Calculated properties

harmonic transition-state theory on RPBE//rev-vdW-DF2 gives the reaction Rh(EtCp)(CO)2* → Rh(EtCp)(CO)* + CO* on Rh(111) precovered with 10.2 O per nm² (1.57 nm² surface supercell) (remark: may be too fast, as any rise to the separated fragments isn't counted; the reactant is unbound in this method, so this means little) a 200 °C forward rate constant, log10(k/s⁻¹) of 10.0, a 300 °C forward rate constant, log10(k/s⁻¹) of 10.5 and a 400 °C forward rate constant, log10(k/s⁻¹) of 10.8.